First-principles data

CO adsorbed on Rh(111) precovered with 4.0 N per nm², 1.01 nm² cell by r2SCAN+rVV10//rev-vdW-DF2 (remark: the same calculation in rev-vdW-DF2 missed its lab check on clean surfaces; the slab's lower magnetic state isn't used) -> E<sub>ads</sub> (negative if bound) -2.09 eV, adsorption energy penalty vs. the clean surface (positive = weaker binding) 0.21 eV
amorphous SiO<sub>2</sub> layer between (110)-oriented molybdenum electrodes with an additional 1.8 oxygen atoms per square nanometre, Si atom (bonded to 2 O at 1.66 to 1.70 Å and 3 Mo at 2.63 to 2.80 Å; 3.3 Å from the defect's centre; 2.4 Å into the amorphous SiO2 from the electrode's outer plane) at Cl on O's site (2.0 Å into the amorphous SiO2 from the electrode's outer plane) in a stack by LAK ΔSCF on r2SCAN geometries (remark: atoms' shifts narrowly missed their lab check; one small model of the interface; the stack has a lower, rebuilt form; includes a wider rearrangement of the stack; atoms move off their sites; the frozen core made Si's shifts 12% too large in test molecules) -> Si 2p binding energy shift with respect to the same atom without the defect -2.43 eV
carbon (C) (#227), magnesium on a lattice site (Mg<sub>C</sub>), charge +1, 3 unpaired electrons by DFT (PBEsol) (remark: from a small supercell, whose images affect the defect strongly) -> on-site spring constant k<sub>min</sub> of magnesium in the most compliant direction 22.6 eV/Å², intermediate principal on-site spring constant k<sub>mid</sub> of magnesium 24.0 eV/Å², on-site spring constant k<sub>max</sub> of magnesium in the direction of greatest stiffness 24.0 eV/Å²
polar orthorhombic (Pca21) Hf0.5Zr0.5O2 with Al on 12.5% of the cation sites, Si on 6.25% of the cation sites and compensating vacancies on 3.12% of the O sites, stress-free, one quasi-random Hf13Zr13Al4Si2O62 cell by r2SCAN+rVV10 (remark: the polar phase is strongly distorted) -> average volume per cation 32.63 Å³, ⟨δ<sub>polar</sub>⟩ of the anions from fluorite sites 0.162 angstrom
wurtzite GaN alloyed with Ca and Sn at 25% and 25% of the cation sites, respectively, stress-free, one quasi-random Ga24Ca12Sn12N48 cell by r2SCAN+rVV10 (remark: the gap is narrow, which makes responses unsure) -> effective polar-mode frequency perpendicular to the c-axis 466 cm-1, ω<sub>eff</sub>,∥ of the polar phonons (∥ c) 438 cm-1
ZnInGaO4 (R3m), Nb on Zn's site by hybrid DFT (HSE06) (remark: this charge state isn't settled) -> d<sub>NN</sub>(Nb–O) at q = +3 1.86 angstrom, Nb off-site displacement, q = +3 0.03 angstrom
gaseous AlH(iBu)⁻, anion of: hydrido(isobutyl)aluminium by ωB97M-V//ωB97X-D3(BJ) -> 2S+1 (ground state) 1
gas-phase dissociative electron attachment e⁻ + La(tBu)Cl2 → LaCl2⁻ + tBu by ωB97M-V//ωB97X-D3(BJ) (remark: not checked against measurements) -> 0 K thermochemical threshold energy 1.30 eV